Computed values

Crystal; Symmetry; System; Functional; Result
AgVP2O7; P21/c, no. 14; -; hybrid DFT (HSE06); largest unsigned sphere-projected magnetic moment among vanadium sites 1.55 μB
VPd15Sn4; P4/mmm; 119Sn Mössbauer spectrum; DFT (r2SCAN); mean isomer shift δ with respect to CaSnO3 or SnO2 1.70 mm/s
Ta4GeC2P; P-6m2, no. 187; -; DFT (r2SCAN); "elastic constant C11 373 GPa; elastic constant C12 148 GPa; elastic constant C13 180 GPa; elastic constant C33 395 GPa; elastic constant C44 208 GPa"
Ni2RhZn; I4/mmm; -; DFT (r2SCAN); "unscreened Drude plasma energy 4.72 eV; minimum unscreened plasma energy over polarizations 4.09 eV; plasmonic figure of merit −ε′/ε″ at 633 nm 0.41; percentage of solar radiation absorbed by an opaque slab 33 %; daylight transmittance of a 10 nm film 17 %; hyperbolic window width 0.00 eV"
La2MnAu3Ge4; P-4m2, no. 115; -; DFT (r2SCAN); "main component V_zz of the EFG tensor at La 4.69 ×10²¹ V/m²; EFG asymmetry parameter η at the La site 0.29; La quadrupolar coupling magnitude 23.4 MHz; highest zero-field quadrupole resonance frequency of the La nuclei 4.96 MHz; main component V_zz of the EFG tensor at Mn -1.84 ×10²¹ V/m²; EFG asymmetry parameter η at the Mn site 0.00"
Y2CBr2; P-3m1, no. 164; -; r²SCAN+rVV10; "Y 4d PDOS per atom integrated over occupied states 1.8; C 2p PDOS per atom integrated over occupied states 3.5; carbon 2p band centre (filled states only, valence band top at zero) -0.55 eV; Br 4p PDOS per atom integrated over occupied states 5.3; bromine 4p band centre (filled states only, valence band top at zero) -3.19 eV"
VRh2Pt; Ama2; -; DFT (r2SCAN); "absorption cross section per unit volume of a small sphere in water from 400 to 700 nm 5.8 μm²/μm³; absorption cross section per unit volume of a small sphere in water from 700 to 1350 nm 2.1 μm²/μm³"
Mg2Ir; I4/mmm, no. 139; recoil-free γ-ray resonance absorption by iridium-193; DFT (r2SCAN); iridium isomer shift referenced to metallic iridium -0.26 mm/s